Simulation summary

Crystal; Symmetry; Case; Theory; Remark; Result; observed
WTe2; P-6m2; sheet, 3 layers; r²SCAN+rVV10; -; cleaving energy 0.39 J m⁻²; -
Fe5Ge(11-20) surface; P-3m1, no. 164; 4.0 Å film; DFT (PBEsol); -; "mean nearest-neighbour (NN) spacing 2.370 Å; separation of the film's two opposite outermost atomic planes 2.505 Å; separation of the closest pair of atoms 2.347 Å"; -
Pb3SSeTe; P3m1; Bi substituting for Se (site 2 of 2), 1 in 6; HSE06 hybrid DFT; doubtful: it includes the strain energy of another functional's geometry; ΔE_sub 2.31 eV; -
ScZrTaO6(100) surface; P42nm, no. 102; 9.6 Å film; WC; -; E_vac − E_VBM 7.41 eV; -
ScPoBr; Pmmn, no. 59; freestanding sheet, 1 layer; rVV10; -; E_vac − E_VBM 4.80 eV; -
ordered ZrSe0.75S0.25; I4mm, no. 107; -; r2SCAN meta-GGA; -; average DOS within approximately ±0.4 eV of the Fermi level 0.574 states/eV per atom; -
Pt3TeS5; -; neutral S vacancy (site 3 of 5) in a sheet, 27-atom cell, from the pure elements; HSE06 hybrid DFT; -; ΔEf 2.03 eV; -
Ta2Al3; Fdd2, no. 43; -; BEEF-vdW; -; average DOS within approximately ±0.2 eV of the Fermi level 0.583 states/eV per atom; -
BaSrAu4; P6/mmm; -; r2SCAN meta-GGA; -; average DOS within approximately ±0.2 eV of the Fermi level 0.303 states/eV per atom; -
Fr2Tl3I5; C2/m, no. 12; neutral Tl vacancy (5-fold site), 30-atom cell, from the pure elements; TM; doubtful: it includes the strain energy of another functional's geometry; ΔEf 1.71 eV; -
ordered Mg0.2Cd0.6Zn0.2Te(11-20) surface; R3m, no. 160; 9.0 Å film; HSE06 hybrid DFT; -; E_vac − E_VBM 5.90 eV; -
Ti3MoC3(001) surface; Cmcm, no. 63; 8.6 Å film; PET-OMAD-S (machine-learned potential); -; γ_surf 2.01 J m⁻²; -
Rb3SbF6; R3, no. 146; O dopant on a F site (site 1 of 2), 1 in 24; HISS; doubtful; theoretical largest spacing between adjacent energy levels near the Fermi level 2.123 eV; -
Y2Au2Bi; P4/mbm; (100) surface, 11.8 Å film; r2SCAN meta-GGA; -; γ_surf 1.09 J m⁻²; -
wolframite-type scandium orthoniobate; -; Ba dopant on a Nb site, 1 in 4; DFT (PBEsol); -; "doped-site bond distance d_avg, averaged over the 6 nearest neighbours 2.658 Å; change in average atomic volume 1.006 %"; -
MgGa2SnN4; Pmm2; -; TASK; -; theoretical Eg 1.48 eV; -
YScGa(100) surface; P4/nmm, no. 129; 12.7 Å film; HSE06 hybrid DFT; -; work function 2.90 eV; -
D1a MoNi4(101) surface; -; 8.9 Å film; r2SCAN meta-GGA; -; "mean nearest-neighbour (NN) spacing 2.429 Å; separation of the film's two opposite outermost atomic planes 8.112 Å; separation of the closest pair of atoms 2.398 Å"; -
RuRh2Pt(110) surface; P4mm, no. 99; 5.7 Å film; DFT-LDA; doubtful: it includes the strain energy of another functional's geometry; γ_surf 3.17 J m⁻²; -
CaNbSn; I4/mmm, no. 139; -; DFT (PBEsol); -; "average DOS within approximately ±0.4 eV of the Fermi level 0.616 states/eV per atom; G_VRH 23.65 GPa; polycrystalline Young's modulus (Hill) 63.60 GPa; C11 88.84 GPa; C12 85.21 GPa; C13 40.68 GPa"; -
Ca2TaIr4Ga3; C222, no. 21; Si dopant on a Ga site (4-fold site), 1 in 9; DFT (PBEsol); doubtful: it relaxed to a cell whose proportions differ from the given one's by over 8%; average DOS within approximately ±0.4 eV of the Fermi level 0.503 states/eV per atom; -
YScSe2; P-3m1; neutral Sc-on-Y antisite, 36-atom cell, from the pure elements; TM; doubtful: it includes the strain energy of another functional's geometry; ΔEf 0.46 eV; -
chalcopyrite cadmium silicon diarsenide; I-42d, no. 122; Mo dopant on a Cd site, 1 in 8; HSE06 hybrid DFT; doubtful; theoretical largest spacing between adjacent energy levels near the Fermi level 1.007 eV; undoped CdSiAs2 (chalcopyrite, I-42d): band gap 1.55 eV (at Γ)
Hf9Zr3N5F; Cm, no. 8; middle pair; HSE06 hybrid DFT; doubtful: it includes the strain energy of another functional's geometry; binding energy Eb of the defect pair (negative for attraction) -0.025 eV; -
Zr6RuBi2; P31m, no. 157; Nb dopant on a Zr site (14-fold site), 1 in 18; r2SCAN meta-GGA; -; average DOS within approximately ±0.4 eV of the Fermi level 0.825 states/eV per atom; -
SnPt2O6; -; neutral O vacancy (next to 1 Pt and 2 Sn) in a sheet, 27-atom cell, from the pure elements; SevenNet-0 (machine-learned potential); -; ΔEf 2.69 eV; -
Mg4ZrNb3N8; R-3m; W substituting for Nb, 1 in 6; HSE12s; -; average DOS within approximately ±0.4 eV of the Fermi level 0.224 states/eV per atom; -
TaW3N4; Pmm2, no. 25; Sb dopant on a W site (site 2 of 3), 1 in 12; r2SCAN meta-GGA; doubtful; ΔE_sub 3.40 eV; -
Rb2H2SeO2Cl4; Cmc21, no. 36; F dopant on an O site (3-fold site), 1 in 8; HSE06 hybrid DFT; doubtful: it includes the strain energy of another functional's geometry; ΔE_sub -0.10 eV; -
dicadmium stannate (Cd2SnO4); Pbam, no. 55; Ru dopant on a Sn site, 1 in 4; r2SCAN meta-GGA; -; M_tot per cell 2.003 μ_B; -
BiB2O4F; P32, no. 145; Ge dopant on a B site (next to 1 F and 3 O), 1 in 6; DFT (PBEsol); doubtful: the cell isn't fully relaxed; "M_tot per cell 1 μ_B; maximum spin magnetic moment on a single atom 0.143 μ_B"; -
aluminium nitride (AlN); P42/mnm, no. 136; Sc dopant on an Al site, 1 in 32; r²SCAN0; -; "theoretical largest spacing between adjacent energy levels near the Fermi level 6.221 eV; theoretical electronic gap between occupied and empty levels 6.221 eV"; undoped AlN (2H, P63mc): band gap 6.2 eV (direct)